Q: What does DLPNO-CCSD(T)/CBS//B3LYP-D4 plus ωB97M-V/SMD solvation give for the solution-phase reaction NH3 + Si(OH)3(OSiH3) → Si(OH)3(NH2) + SiH3(OH) (solvent: water) (undissociated solutes at 1 mol L⁻¹ in pure water, no explicit solvent molecules) (remark: checked against only a few measurements)?
A: The free energy of reaction ΔGr (T = 25 °C) is 52.0 kJ mol⁻¹.

Task: estimate the r2SCAN meta-GGA result for Cl at the coincidence boundary between Mo (001) and TiN (001) (0.79 nm² of interface per solute atom, surface cell ratio 8:9, relative rotation 45°, residual TiN strain -0.7% / -0.7%) (remark: this method missed its lab check; an idealized interface, with no sites tried inside the TiN).
Answer: effect of solute on work of separation, per solute atom, Rice-Wang (positive = cohesion-enhancing, negative = embrittling), Mo-side fracture surface carrying the solute -3.47 eV and solute-induced change in work of separation, with the solute on the Mo side after fracture -0.70 J m⁻²

Task: estimate the scalar-relativistic r²SCAN result for an isolated Cu⁰–Rb⁰ atom pair (b = 0 trajectory on the lowest electronic state found, as a function of relative translational energy) (remark: not checked against measurements).
Answer: apsis of the collision at 1 eV 1.925 Å, apsis of the collision at 3 eV 1.768 Å, apsis of the collision at 10 eV 1.530 Å, apsis of the collision at 30 eV 1.290 Å, apsis of the collision at 100 eV 1.024 Å and apsis of the collision at 300 eV 0.805 Å

Task: estimate the transition-state theory on HSE06-D3(BJ)//r²SCAN+rVV10 result for the reaction O-H* + hexyne → O-(hexyne·H)* (hexyne = 3-hexyne) on amorphous WO3, OH coverage 4.1 nm⁻² (native WOx model) (surface cell area 1.46 nm², p = 10 Pa) (remark: r2SCAN+rVV10 missed its lab check on sticking probabilities; one patch of a glass that a learned potential made).
Answer: Ea(from adsorbed state, 250 °C) in the Arrhenius rate law 0.84 eV, log10 of the forward rate constant from the adsorbed state (s⁻¹) at 250 °C 4.1, log10 of the backward rate constant (s⁻¹) at 250 °C -4.1 and base-10 logarithm of the per-site forward rate in s⁻¹ at 250 °C, assuming no reverse reaction -1.5

Q: What does rev-vdW-DF2 give for the reaction SiHF* → SiH* + F* on Mo(111) (remark: this method missed its lab check)?
A: The intrinsic activation energy of the surface step, from the adsorbed reactant is 0.20 eV.

Q: What does B2GP-PLYP-D3(BJ)//ωB97X-D3(BJ) give for the dissociative (e,2e) reaction of gas-phase TiOF2 leading to neutral TiF2 and the O⁺ ion (remark: not checked against measurements)?
A: The thermochemical onset at 0 K is 20.59 eV.

Task: estimate the RPBE//rev-vdW-DF2 result for AlH2(N(CH3)3) adsorption on Al/Rh-terminated RhAl(110) (remark: the same calculation in rev-vdW-DF2 missed its lab check).
Answer: reaction energy to form it from solid aluminum and gaseous CH4, NH3 and H2 1.48 eV

Task: estimate the scalar-relativistic PBE0 result for an isolated Xe⁰–La⁰ atom pair (lowest electronic state found, classical scattering, repulsive part of the potential, vs. center-of-mass energy) (remark: not checked against measurements).
Answer: transport cross section at 100 eV 6.88 Å², transport cross section at 300 eV 4.12 Å², transport cross section at 1000 eV 2.19 Å² and transport cross section at 3000 eV 1.15 Å²

Task: estimate the LC-ωPBE-D3(BJ)/SMD//B3LYP-D4 result for the aqueous cleavage of the Si-O bond of SiF3-OSi(NH2)3 (a cluster model of silicon oxynitride) by F⁻ (3 further explicit waters, etchant at 1 mol/L, associative path) (remark: this method missed its lab check; the change with temperature is unreliable).
Answer: log10 of the per-bond transition state theory rate in s⁻¹ at 80 °C in 1 M etchant 5.0

Task: estimate the HSE06 hybrid DFT result for the As_O defect in alpha-quartz SiO2 (minimum-energy configuration at every charge state) (remark: the supercell may bias an open shell's anisotropy; not checked against measurements).
Answer: minimum principal component of the elastic dipole tensor for q = 0 (positive = expansive) 1.6 eV, second-largest principal component of the elastic dipole tensor for charge state 0 (positive if the defect expands the lattice) 4.1 eV and largest eigenvalue of the defect force-dipole tensor at charge 0 (positive when the defect expands the lattice) 12.5 eV

Q: What does r²SCAN+rVV10 give for antipolar orthorhombic (Pbca) Hf0.5Zr0.5O2 with Al on 6.25% of the cation sites and compensating vacancies on 1.56% of the O sites (clamped to the polar phase's (001) plane at 0% biaxial strain, in its own lowest orientation, one quasi-random Hf15Zr15Al2O63 cell) (remark: not checked against measurements)?
A: The min(apc, bpc, cpc) is 5.000 Å, the second-longest pseudocubic lattice parameter is 5.019 Å and the pseudocubic long-axis length is 5.240 Å.

Task: estimate the LAK ΔSCF on r²SCAN geometries result for an O atom (bonded to 4 Al at 1.89 to 2.03 Å; 3.9 Å into the amorphous Al2O3 from the electrode's outer plane) in a stack of amorphous Al2O3 between TiN(001) electrodes (remark: atoms' shifts narrowly missed their lab check; one small model of the interface; the stack has a lower, rebuilt form; the shift's zero is unsure by a few tenths of an eV).
Answer: ΔEB(O 1s) relative to the a-Al2O3 average taken 3–5.5 Å from the metal electrode 0.10 eV

Q: What does HSE06 hybrid DFT give for the O_i–Al_Si center in Si (charge 0, spin 1/2, about Cs symmetry, nucleus: Si with 3 Si at 2.32 to 2.35 Å and 1 Al at 2.39 Å, 4.17 Å from the atom with the most spin, mean of 2 alike) (remark: this charge is never the stable one; probably depends on the cell's size; sensitive to the k-mesh; the isotropic part lacks core polarization)?
A: The ²⁹Si isotropic hyperfine coupling constant is -7.25 MHz and the silicon-29 dipolar hyperfine coupling constant (A∥ − A_iso)/2 is -4.65 MHz.

Task: estimate the r²SCAN+rVV10 result for the reaction Ru(dmbd)(CO)3 → Ru(CO)3* + dmbd* (Ru(dmbd)(CO)3 = tricarbonyl(2,3-dimethylbutadiene)ruthenium) at a full inhibitor layer of acetylacetone (enol) (bound by Hacac → C5H7O2* + ½ H2; 3.4 per nm²) on bare TiN(100) (1.78 nm² cell) (remark: not checked against measurements; from a constrained structure, not a true saddle; its electronic state is in doubt).
Answer: ETS − EIS, with the adsorbed state as initial state (IS) 6.26 eV

Q: What does r²SCAN + T-matrix give for the As_N defect in GaN (neutral charge state) (remark: not checked against measurements)?
A: The resonance frequency for phonon scattering is 3.4 THz.

Q: What does r2SCAN meta-GGA give for vacancy-mediated migration of Cu in W2C (P-31m, trigonal) (substitutional on the W site, paired with a W vacancy, chemical potentials limited by the elemental phases or spontaneous vacancy formation, competing compounds neglected) (remark: this method missed its lab check; diffusion in real samples may be far faster)?
A: The Q with thermal equilibrium vacancies (W-rich limit) is 4.11 eV and the Q with thermal equilibrium vacancies (C-rich limit) is 4.07 eV.